{"compound": "the reaction Ir(cyclo[C(CH2)CHCHCHCH])* → Ir* + cyclo[C(CH2)CHCHCHCH]* on Ir(111)", "method": "rev-vdW-DF2", "Ir–C distance in the transition state, breaking bond [Å]": 2.20, "transition-state imaginary-mode wavenumber with immobile slab atoms, sign dropped [cm-1]": 80, "net QTAIM charge on the adsorbate in the transition state [e]": -0.28, "ZPE correction to the forward barrier [eV]": -0.11}
{"compound": "copper dialuminide", "space_group": "#140", "system": "migration of the sulfur interstitial, in the slowest direction, within the (001) plane", "method": "RPBE + harmonic transition-state theory on rescaled r2SCAN geometries and vibrations", "remark": "not checked against measurements; most of the impurity would be trapped at vacancies, so a measured diffusivity would be lower", "common logarithm of the diffusion constant in m² s⁻¹ at 100 °C": -28.4, "common logarithm of the diffusion constant in m² s⁻¹ at 400 °C": -18.3, "common logarithm of the diffusion constant in m² s⁻¹ at 800 °C": -13.6, "Arrhenius activation energy Ea of diffusion at 400 °C [eV]": 1.67, "log10 D0 (D0 in m²/s, T = 400 °C)": -5.8}
{"compound": "amorphous SiO2 with 4.1 OH per nm²", "system": "O atom (in a molecule with no bond to the surface; bonded to C; accepting 2 H bonds from O) of intact adsorbed acetone, coverage 0.69 per nm²", "method": "r2SCAN ΔSCF on r2SCAN+rVV10 geometries", "remark": "its lab check passed, but had no case like this; one small patch, and a learned potential made the glass; the surface is metastable, as it has a lower form; at best metastable, as a reacted form is lower", "O 1s binding energy (referenced to the vacuum level of the adsorbate-free surface, calibrated to one measured line) [eV]": 538.54, "O 1s chemical shift referenced to the substrate's own O 1s line [eV]": 0.33, "ΔBE_initial(O 1s) vs. substrate peak [eV]": 0.43, "O 1s core-level shift from the substrate line (final-state part only) [eV]": -0.10}
{"compound": "gas-phase reaction Si(CH3)3(OC(CH3)(CHC(CH3)(O))) → Si(CH2)(CH3)(OC(CH3)(CHC(CH3)(O))) + CH4", "method": "rev-vdW-DF2//PBE0-D3(BJ)", "remark": "not checked against measurements", "enthalpy change for the reaction at 298 K [kJ mol⁻¹]": 101.0}
{"compound": "Ce-doped SrTiO3 perovskite (1 Ce replacing Ti per 8 f.u.)", "system": "stress-free, space group R3, pseudocubic axes a ≤ b ≤ c", "method": "PBEsol on r2SCAN+rVV10 geometries", "remark": "not checked against measurements", "avg. Sr Born effective charge (BEC, aa component) [e]": 2.54, "average Sr Born charge Z* parallel to b [e]": 2.54, "site-averaged BEC of Sr along c [e]": 2.54, "avg. Ti Born effective charge (BEC, aa component) [e]": 6.16, "average Ti Born charge Z* parallel to b [e]": 6.16, "site-averaged BEC of Ti along c [e]": 6.16}
{"compound": "Zr5SiSb3", "space_group": "#193", "system": "r2SCAN structure", "method": "PBEsol + Boltzmann transport with a constant mean free path", "remark": "not checked against measurements", "transverse orbital magnetoresistance Δρ/ρ at Bλ = 100 T nm (averaged over three axes) [%]": 4.8, "transverse orbital magnetoresistance Δρ/ρ at Bλ = 1000 T nm (averaged over three axes) [%]": 87, "longitudinal Lorentz-force magnetoresistance Δρ/ρ0 (three-axis mean, B × mean free path = 100 T nm) [%]": 2.6, "longitudinal Lorentz-force magnetoresistance Δρ/ρ0 (three-axis mean, B × mean free path = 1000 T nm) [%]": 34}
{"compound": "H-terminated Si(001)-(2×1) except at the reaction site", "system": "reaction Ge2H6(g) → GeH3* + GeH3* (dissociative adsorption) at neighbouring atoms of two dimers in one row (bare Si and bare Si), 2.36 nm² cell", "method": "transition-state theory on HSE06-D3(BJ)//r2SCAN+rVV10", "remark": "r2SCAN+rVV10 missed its lab check on barriers; a lower path may exist", "log rate (base 10, s⁻¹ per free site) with the gas at 1 Torr as the initial state, at 400 °C": 1.6, "log rate (base 10, s⁻¹ per free site) with the gas at 1 Torr as the initial state, at 600 °C": 1.6, "log rate (base 10, s⁻¹ per free site) with the gas at 1 Torr as the initial state, at 800 °C": 1.7, "log rate (base 10, s⁻¹ per free site) with the gas at 1 Torr as the initial state, at 1000 °C": 1.7, "log10[k(400 °C)/s⁻¹], starting from the adsorbed state": 7.8, "log10[k(600 °C)/s⁻¹], starting from the adsorbed state": 8.7}
{"compound": "one Ti atom on a substrate-free InSe single layer with an isolated Se vacancy in the uppermost Se plane", "method": "RPBE on r2SCAN+rVV10 geometries", "remark": "not checked against measurements; from below, a trap on the path costs more to leave; leaving the opening costs more", "through-sheet diffusion barrier from above, starting at the landing site [eV]": 0.70, "Eb(bottom→top) through the sheet, referenced to the landing site [eV]": 0.79}
{"compound": "Pd/Si-terminated Fe2P-type Pd2Si(10-10) with a flat, clean surface", "system": "primitive surface cell", "method": "r2SCAN", "change in the topmost interlayer distance, relative to its unrelaxed value [%]": -6.7}
{"compound": "the gas-phase dissociative electron attachment e⁻ + SiHFI → SiHI⁻ + F", "method": "r2SCAN-D4//ωB97X-D3(BJ)", "remark": "not checked against measurements", "thermodynamic threshold energy at 0 K [eV]": 3.61}
{"compound": "SiCl2N(CH3)2(ads) → SiClN(CH3)2(ads) + Cl(ads) on Si-terminated Mo3Si(110)", "method": "harmonic transition-state theory on r2SCAN+rVV10//rev-vdW-DF2", "remark": "the same calculation in rev-vdW-DF2 missed its lab check on barriers", "log10 of the forward rate constant in s⁻¹ at 200 °C": 8.0, "log10 of the forward rate constant in s⁻¹ at 300 °C": 8.9, "log10 of the forward rate constant in s⁻¹ at 400 °C": 9.5, "log10 of the backward rate constant in site⁻¹ s⁻¹ at 300 °C and unit coverages": 9.2}
{"compound": "gas-phase formation of Zr(C2H5)F3 and Al(C2H5)2F from ZrF4 and Al(C2H5)3 via ligand exchange", "method": "CCSD(T)//ωB97X-D3(BJ)", "remark": "not checked against measurements", "molar reaction enthalpy ΔrH at T = 298 K [kJ mol⁻¹]": 12.1}
{"compound": "amorphous organosilicate dielectric (SiCOH) averaging 0.33 methyl groups per silicon atom (simulated as Si30C10O55H30)", "system": "one CH4 molecule, at one cell's lowest site, centred 2.55 Å from the nearest atom of the undisturbed glass, closest contact H to H 2.41 Å", "method": "r2SCAN+rVV10", "remark": "not checked against measurements; the glass is a bond-switching model", "E_sol (vs. free gas, < 0 if bound) [eV]": -0.28, "solution-energy zero-point correction ΔE_ZPE [eV]": 0.04}
{"compound": "the aqueous cleavage of the Si-N bond of Si(OH)3-NH2 (a cluster model of silicon nitride) by water", "system": "no further explicit waters, etchant at 1 mol/L, associative path", "method": "LC-ωPBE-D3(BJ)/SMD//B3LYP-D4", "remark": "this method missed its lab check; the change with temperature is unreliable; ωB97M-V's Si-N barriers are far below those from measured etch rates", "log₁₀(k_TST/s⁻¹) per bond (pure H₂O, 80 °C)": -1.2, "log₁₀(k_TST/s⁻¹) per bond (pure H₂O, 160 °C)": 0.5}
{"compound": "monoclinic (P21/c) ZrO2 with Ca on 3.12% of the cation sites and compensating vacancies on 1.56% of the O sites", "system": "clamped to the polar phase's (001) plane at +3% biaxial strain, in its own lowest orientation, one quasi-random Zr31CaO63 cell", "method": "LDA", "remark": "not checked against measurements", "total energy relative to the ferroelectric orthorhombic (Pca2_1) film [meV per formula unit]": -100.0}
{"compound": "pseudomorphic Os film on V(100)", "method": "PBEsol", "remark": "the same calculation in r2SCAN+rVV10 missed its lab check on wetting", "energy change per atom on transferring metal from its unstrained bulk to monolayer 1 (negative when it wets) [eV]": -0.29, "incremental formation energy per atom of layer 2 vs. unstrained bulk metal [eV]": 1.10, "incremental formation energy per atom of layer 3 vs. unstrained bulk metal [eV]": 0.40, "difference in surface energy between the 1 ML-covered and clean substrate, film atoms referenced to the bulk metal [J/m2]": -0.53, "binding energy per atom of the first monolayer relative to free atoms (positive = bound) [eV]": 9.75, "energy per film atom to move the first monolayer from on top of the substrate to just below its top layer [eV]": -0.37}
{"compound": "amorphous In-Ga-Zn oxide (In:Ga:Zn = 1:1:2)", "system": "Ga atom (with a share of the trapped electrons; neighbours O at 1.83, 1.92 and 1.92 Å; nearest metal Zn at 2.57 Å; 4.31 Å from the defect) at interstitial H (charge -1; as a hydroxyl; nearest metals Zn at 2.4 Å, Zn at 2.5 Å, In at 2.7 Å, Zn at 2.8 Å and Zn at 3.3 Å)", "method": "LAK ΔSCF on r2SCAN geometries", "remark": "not checked against measurements; a learned potential made the glass; metals trap two of the electrons, and in HSE06 such forms are almost never as stable as charge +1; includes a lasting rearrangement of the glass; without the cell's charged background, about 0.2 eV higher per unit of positive charge", "Ga 2p core-level binding energy shift relative to the Ga average in the defect-free film [eV]": -0.54}
{"compound": "the gas-phase dissociative ionization e⁻ + ZnEt(NiPr2) → Zn(NiPr2)⁺ + C2H5 + 2 e⁻", "method": "r2SCAN-D4//ωB97X-D3(BJ)", "remark": "not checked against measurements; a ground state's spin is unsure", "thermodynamic threshold energy at 0 K [eV]": 9.59}
{"compound": "the aqueous cleavage of the Si-O bond of Si(OH)-O at a corner of the cage Si4O6, whose other corners bear H (a cluster model of SiO2) by HF", "system": "3 further explicit waters, etchant at 1 mol/L, associative path", "method": "ωB97M-V/C-PCM//B3LYP-D4", "remark": "this method missed its lab check", "complexation free energy at 25 °C (reactant complex minus separated reactants) [kJ mol⁻¹]": 32.6, "Gibbs energy of activation Δ‡G for TS1 measured from the isolated reactants (formation of the Si-F bond, 25 °C) [kJ mol⁻¹]": 49.6, "relative Gibbs energy of the intermediate adduct (25 °C, separated reactants taken as zero) [kJ mol⁻¹]": 38.3, "G_rel of the product complex (25 °C, reference: infinitely separated reactants) [kJ mol⁻¹]": -60.8}
{"compound": "gas-phase reaction SnH2F2 → SnHF2 + H", "method": "a collision-limit estimate on ωB97M(2)//PBE0-D3(BJ)", "remark": "not checked against measurements", "log10 k∞ (s⁻¹), upper bound, 200 °C": -16.9, "log10 k∞ (s⁻¹), upper bound, 300 °C": -11.0, "log10 k∞ (s⁻¹), upper bound, 400 °C": -6.8}
{"compound": "gas-phase reaction Ni2Cl4 → 2 NiCl2", "method": "ωB97M-V//PBE0-D3(BJ)", "remark": "not checked against measurements; spin-contaminated; a ground state's spin is unsure", "reaction enthalpy for dissociation at 298 K [kJ mol⁻¹]": 129.8}
{"compound": "zinc selenide", "system": "phosphorus interstitial defect (P_i), with the pure elements as reservoirs", "method": "r2SCAN with HSE06 band edges + a polaron self-interaction correction", "remark": "a lower state may be missing; not checked against measurements", "midgap formation energy [eV]": 3.41, "most stable charge state with the Fermi level at midgap [e]": 0.00}
{"compound": "gas-phase reaction Hf(MeCp)2(CH3)2 + Si(NH2)4 → Hf(MeCp)2(CH3)(NH2) + Si(CH3)(NH2)3", "system": "second reactant: a molecular model of an amino group; surface modeled: silicon nitride", "method": "ωB97M-V//ωB97X-D3(BJ)", "remark": "not checked against measurements", "molar reaction enthalpy ΔrH at T = 298 K [kJ mol⁻¹]": -31.7, "ΔrG(100 °C, 1 bar) [kJ mol⁻¹]": -41.4, "ΔrG(200 °C, 1 bar) [kJ mol⁻¹]": -43.7, "ΔrG(300 °C, 1 bar) [kJ mol⁻¹]": -46.0, "ΔrG(400 °C, 1 bar) [kJ mol⁻¹]": -48.3}
{"compound": "electron attachment to an isolated Sn(OH)2 molecule with dissociation into neutral Sn(OH) and the OH⁻ anion", "method": "PBE0-D3(BJ)//ωB97X-D3(BJ)", "remark": "not checked against measurements", "thermodynamic threshold energy at 0 K [eV]": 2.40}